First-principles data

harmonic transition-state theory on rev-vdW-DF2 run on bond-breaking step RhCl(PF₃)₂* → Rh(PF₃)₂* + Cl* on oxygen-precovered rhodium (211), 7.9 O nm⁻², 1.78 nm² cell (remark: this method missed its lab check on clean surfaces' barriers; the surface itself rearranges; the layer rearranges into a higher form than its reference, and a lower one may exist; it may split as it lands; the barrier may be far too high, as the path may not begin at the reactant's lowest pose; the saddle has no imaginary mode on a rigid slab; may be too fast, as any rise to the separated fragments isn't counted) finished: log10 of the rate constant of the forward reaction in s⁻¹ at 200 °C = 6.2, log10 of the rate constant of the forward reaction in s⁻¹ at 300 °C = 7.3, log10 of the rate constant of the forward reaction in s⁻¹ at 400 °C = 8.2
harmonic transition-state theory on optB88-vdW//rev-vdW-DF2 run on reaction Ir(Me-amd)(CO)2* → Ir(CO)2* + Me-amd* on Ir(111) precovered with 1.9 Me-amd per nm², 1.61 nm² cell, Me-amd: N,N'-dimethylacetamidinate (remark: the same calculation in rev-vdW-DF2 missed its lab check on clean surfaces' barriers; DFT didn't follow the whole path; may be too fast, as any rise to the separated fragments isn't counted) finished: log10 of the rate constant of the forward reaction in s⁻¹ at 200 °C = 11.4, log10 of the rate constant of the forward reaction in s⁻¹ at 300 °C = 11.9, log10 of the rate constant of the forward reaction in s⁻¹ at 400 °C = 12.2, log10 of the reactive sticking probability at 300 °C, assuming no blocking by the layer = 0.0
harmonic transition-state theory on rev-vdW-DF2 run on reaction Ru(PhEt)(chd)* + O* → Ru(cyclo[C(CH2CH2)CHCHCHCHCH])(chd)* + OH* on Ru(10-15) precovered with 5.9 O per nm², 1.69 nm² cell, PhEt: ethylbenzene, chd: 1,3-cyclohexadiene (remark: this method missed its lab check on clean surfaces' barriers; a bond is so stretched that an adsorbate may be little more than its pieces; the layer rearranges into a higher form than its reference, and a lower one may exist; the barrier may be far too high, as the path may not begin at the reactant's lowest pose; the search may have missed a lower arrangement of the layer; may be too fast, as any rise to the separated fragments isn't counted) finished: log10 of the forward rate constant in site⁻¹ s⁻¹ at 200 °C and unit coverages = -10.9, log10 of the forward rate constant in site⁻¹ s⁻¹ at 300 °C and unit coverages = -6.8, log10 of the forward rate constant in site⁻¹ s⁻¹ at 400 °C and unit coverages = -4.0